## Heusler Ni2MnSb in Fm-3m
r2SCAN meta-GGA results
attenuation length at a wavelength of 30.4 nm from time-dependent DFT: 18.5 nm
attenuation length at a wavelength of 58.4 nm from time-dependent DFT: 14.5 nm
reflectivity at 30.4 nm (TDDFT): 0.47 %
reflectivity at 58.4 nm (TDDFT): 6.5 %